Computed values

| Crystal | Space group | Functional | Result |
|---|---|---|---|
| orthorhombic PaAgSe3 | Cmcm | r2SCAN+D4 | energy to give off solid Se 0.58 eV per atom |
| trigonal CaC3Cl2 | P-3m1 | r2SCAN+rVV10 | net moment 0.00 μB/atom |
| Cd(OH)F·2H2O | Cm | DFT-HSE06 | calculated least direct gap 4.71 eV |
| La2MgNiO6 | R-3 | r2SCAN+U | volume 11.4 Å³/atom |